Task: estimate the transition-state theory on rev-vdW-DF2//r2SCAN+rVV10 result for the reaction [C4H9O3P]H* + Hf(MeCp)2Me(OMe) → [C4H9O3P]Hf(MeCp)2(OMe)* + CH4 (Hf(MeCp)2Me(OMe) = methoxo(methyl)bis(methylcyclopentadienyl)hafnium) at a full inhibitor layer of butylphosphonic acid (bound by BuPO3H2 + OH* → PC4H10O3* + H2O; 3.3 per nm²), less one molecule per cell, on OH-terminated amorphous HfO2 (6.7 OH nm⁻²) (1.19 nm² cell, gas at 10 Pa) (remark: not checked against measurements; an unconfirmed saddle; one patch of a glass that a learned potential made; with estimated vibrations).
Answer: log10(net TOF / s⁻¹) at 150 °C, without competing reactions -2.3, log10(net TOF / s⁻¹) at 250 °C, without competing reactions -2.1 and log10(net TOF / s⁻¹) at 350 °C, without competing reactions -2.0

Q: What does transition-state theory on HSE06-D3(BJ)//r2SCAN+rVV10 give for the reaction O-H* + Ru(tmm)(CO)3 → O-Ru(CO)3(tmm·H)* (Ru(tmm)(CO)3 = tricarbonyl(trimethylenemethane)ruthenium) at a full inhibitor layer of benzoic acid (bound by PhCOOH + OH* → C7H5O2* + H2O; 0.7 per nm²) on methyl-terminated amorphous SiO2 with residual OH (2.8 Si-CH3 and 1.4 OH per nm²), a model of SiOCH (1.45 nm² cell, gas at 10 Pa) (remark: not checked against measurements; one patch of a glass that a learned potential made; the product can fall back, so it assumes a further step that takes 1 s; the slab may have a lower form; with estimated vibrations)?
A: The log10(net TOF / s⁻¹) at 150 °C, without competing reactions is -20.0, the log10(net TOF / s⁻¹) at 250 °C, without competing reactions is -18.9 and the log10(net TOF / s⁻¹) at 350 °C, without competing reactions is -18.0.

Task: estimate the transition-state theory on optB88-vdW//r2SCAN+rVV10 result for the reaction [C6H4N3]* + HfCl4 → Cl* + [C6H4N3]HfCl3 at a full inhibitor layer of benzotriazole (bound by benzotriazole + NH2* → C6H4N3* + NH3; 3.4 per nm²) on amorphous Si3N4, surface groups: 4.3 NH2/nm² + 4.3 NH/nm² (1.16 nm² cell, gas at 10 Pa) (remark: not checked against measurements; its edge-sharing tetrahedra may be unusually reactive; one patch of a glass that a learned potential made; the slab has a lower form; with estimated vibrations).
Answer: log10(net TOF / s⁻¹) at 150 °C, without competing reactions -15.6, log10(net TOF / s⁻¹) at 250 °C, without competing reactions -12.9 and log10(net TOF / s⁻¹) at 350 °C, without competing reactions -11.1

Task: estimate the transition-state theory on optB88-vdW//r2SCAN+rVV10 result for the reaction Ru(tmm)(CO)3 → Ru(tmm)(CO)2* + CO* (Ru(tmm)(CO)3 = tricarbonyl(trimethylenemethane)ruthenium) at a full inhibitor layer of 1,2,4-triazole (bound by triazole → C2H3N3*; 3.8 per nm²), less one molecule per cell, on bare Ru(0001) (1.57 nm² cell, gas at 10 Pa) (remark: not checked against measurements; from a constrained structure, not a true saddle; the inhibitors move aside, over an unknown barrier; the top may be a constrained point on the way into the layer; with estimated vibrations).
Answer: log10(net TOF / s⁻¹) at 150 °C, without competing reactions 4.1, log10(net TOF / s⁻¹) at 250 °C, without competing reactions 1.3 and log10(net TOF / s⁻¹) at 350 °C, without competing reactions -1.2